DFT results

| formula | space group | system | theory | result | experiment |
|---|---|---|---|---|---|
| MgLa2TiO6 | R-3 | on the lattice of MgLa2SnO6 | HSE06 | calculated lowest direct band-gap energy E_dir 4.856 eV | - |
| Ti2PdNiSi4 | Pm | -3.6% uniaxial strain along [010] | rev-vdW-DF2 | mean density of states in a window of roughly ±0.2 eV centred on E_F 0.427 states/eV per atom | - |
| IrMn₃ | #139 | -1.2% biaxial strain in the (001) plane | PBEsol | unit-cell edge length a 3.529 angstrom; lattice constant c 14.47 angstrom; theoretical density 13.16 g/cm^3; ⟨d_NN⟩ 2.496 angstrom; minimum first-shell coordination distance d_min of Ir 2.496 angstrom; longest Ir bond length in the first coordination shell 2.532 angstrom | unstrained IrMn3 (L12 (AuCu3 type), Pm-3m): density 11070 kg/m³ |
| Lu2GeTe | I-42d | - | PET-OMat-S (machine-learned potential) | wavenumber of the lowest-lying optical phonon at the Brillouin zone centre (negative if imaginary) 20.36 cm⁻¹ | - |